the reaction Al(CH3CH(CH3)O)Cl* → AlCl* + CH3CH(CH3)O* on Al-terminated Al3Ti(110); rev-vdW-DF2 (remark: the saddle has no imaginary mode on a rigid slab); Al-O distance in the transition state (breaking bond) 3.48 Å; net Bader charge on the adsorbate in the transition state -1.32 e; zero-point correction to the forward barrier -0.03 eV
fragmentation of surface-bound Al(CH3CH(CH2)CH3)(acac) into Al(CH3CH(CH2)CH3) and acetylacetonate adsorbates on NiAl(110) terminated by aluminum and nickel, acac: acetylacetonate; rev-vdW-DF2 (remark: DFT didn't follow the whole path); Al-O distance in the transition state (breaking bond) 2.57 Å; magnitude of the transition state's imaginary frequency (rigid slab) 46 cm-1; net Bader charge on the adsorbate in the transition state -0.25 e; zero-point correction to the forward barrier -0.01 eV
reaction Al(CH3CH(CH2)CH3)2(dmap)* → Al(CH3CH(CH2)CH3)2* + dmap* on Al-terminated θ-CuAl2(001), dmap: 1-dimethylamino-2-propoxide; rev-vdW-DF2 (remark: the barrier may be too low, as DFT didn't follow the whole path; DFT didn't follow the whole path); Al-O distance in the transition state (breaking bond) 2.84 Å; magnitude of the transition state's imaginary frequency (rigid slab) 97 cm-1; net Bader charge on the adsorbate in the transition state -0.98 e; zero-point correction to the forward barrier -0.02 eV
reaction Al(acac)* → Al* + acac* on Al/Rh-terminated RhAl(110), acac: acetylacetonate; rev-vdW-DF2 (remark: the saddle has no imaginary mode on a rigid slab; the barrier may be too low, as DFT didn't follow the whole path; DFT didn't follow the whole path); Al-O distance in the transition state (breaking bond) 2.38 Å; net Bader charge on the adsorbate in the transition state -0.36 e; zero-point correction to the forward barrier -0.08 eV